Computed values

When Ta$_{2}$Pd$_{5}$Ir$_{5}$ [P2/m, No. 10] (superlattice, 1/1 stacking) is calculated with GGA-PBEsol, the density of states within about 0.4 eV of the Fermi level is 0.822 states/eV per atom.